{"compound": "orthorhombic bismuth manganite", "method": "r²SCAN+U and HSE06", "electronic permittivity": 7.07, "ionic permittivity": 66.1, "refractive index": 2.66, "birefringence": 0.141, "reflectance below the gap": 0.206, "electronic polarisability [Å³ per formula unit]": 9.67}
{"compound": "TaIrBa2O6", "space_group": "#225", "method": "r²SCAN", "electronic permittivity": 5.99, "ionic permittivity": 13.1, "refractive index": 2.45, "birefringence": 0.000, "reflectance below the gap": 0.176, "electronic polarisability [Å³ per formula unit]": 19.9}
{"compound": "spinel In2MnO4", "method": "r²SCAN+U and HSE06", "electronic permittivity": 3.88, "ionic permittivity": 5.91, "refractive index": 1.97, "birefringence": 0.000, "reflectance below the gap": 0.107, "electronic polarisability [Å³ per formula unit]": 10.8}
{"compound": "Ca2N2Se", "space_group": "#2", "method": "r²SCAN and HSE06", "electronic permittivity": 5.47, "ionic permittivity": 6.96, "refractive index": 2.34, "birefringence": 0.387, "reflectance below the gap": 0.161, "electronic polarisability [Å³ per formula unit]": 13.2}
{"compound": "KSc(SO4)2", "space_group": "P-3m1", "method": "r²SCAN", "remark": "has imaginary modes", "electronic permittivity": 2.54, "refractive index": 1.59, "birefringence": 0.043, "reflectance below the gap": 0.052, "electronic polarisability [Å³ per formula unit]": 14.5, "highest polar longitudinal frequency [cm-1]": 1308, "measured": "KSc(SO4)2 (phase not stated): refractive index 1.528 (single crystal, at 589 nm, in the basal plane, crystals regarded as uniaxial positive)"}
{"compound": "BiTa3(PO4)6", "space_group": "R3", "method": "r²SCAN", "electronic permittivity": 3.15, "ionic permittivity": 7.06, "refractive index": 1.78, "birefringence": 0.028, "reflectance below the gap": 0.078, "electronic polarisability [Å³ per formula unit]": 49.5}
{"compound": "irarsite (IrAsS)", "space_group": "#198", "method": "HSE", "electronic permittivity": 12.6, "refractive index": 3.55, "birefringence": 0.000, "reflectance below the gap": 0.314, "electronic polarisability [Å³ per formula unit]": 9.30}
{"compound": "WCa2O5", "space_group": "#5", "method": "HSE", "electronic permittivity": 3.26, "refractive index": 1.80, "birefringence": 0.083, "reflectance below the gap": 0.082, "electronic polarisability [Å³ per formula unit]": 12.3}
{"compound": "Cd3PrP3", "space_group": "#194", "method": "r²SCAN", "electronic permittivity": 12.1, "ionic permittivity": 16.2, "refractive index": 3.47, "birefringence": 0.137, "reflectance below the gap": 0.306, "electronic polarisability [Å³ per formula unit]": 31.7}
{"compound": "C6H6NO6PZn", "space_group": "#11", "method": "r²SCAN and r²SCAN+rVV10", "remark": "has imaginary modes", "electronic permittivity": 2.80, "refractive index": 1.67, "birefringence": 0.293, "reflectance below the gap": 0.063, "electronic polarisability [Å³ per formula unit]": 18.9, "highest polar longitudinal frequency [cm-1]": 3566}
{"compound": "NaFe(SO4)F", "space_group": "C2/c", "method": "r²SCAN+U and HSE06", "remark": "has imaginary modes", "electronic permittivity": 2.48, "refractive index": 1.57, "birefringence": 0.032, "reflectance below the gap": 0.050, "electronic polarisability [Å³ per formula unit]": 7.54, "highest polar longitudinal frequency [cm-1]": 1193}
{"compound": "triplite (manganese(II) phosphate fluoride)", "method": "HSE", "electronic permittivity": 2.82, "refractive index": 1.68, "birefringence": 0.022, "reflectance below the gap": 0.064, "electronic polarisability [Å³ per formula unit]": 8.64}
{"compound": "quadruple perovskite Fe4Cu3DyO12", "method": "HSE", "electronic permittivity": 7.83, "refractive index": 2.80, "birefringence": 0.000, "reflectance below the gap": 0.224, "electronic polarisability [Å³ per formula unit]": 33.1}
{"compound": "Al6NaRb2F21", "space_group": "#5", "method": "r²SCAN", "remark": "has imaginary modes", "electronic permittivity": 1.87, "refractive index": 1.37, "birefringence": 0.006, "reflectance below the gap": 0.024, "electronic polarisability [Å³ per formula unit]": 21.0, "highest polar longitudinal frequency [cm-1]": 795}
{"compound": "RePbO4Cl", "space_group": "#31", "method": "HSE", "electronic permittivity": 3.95, "refractive index": 1.99, "birefringence": 0.077, "reflectance below the gap": 0.109, "electronic polarisability [Å³ per formula unit]": 14.4}
{"compound": "Sn2CdBeP4", "space_group": "#82", "method": "HSE", "electronic permittivity": 9.65, "refractive index": 3.11, "birefringence": 0.016, "reflectance below the gap": 0.263, "electronic polarisability [Å³ per formula unit]": 32.0}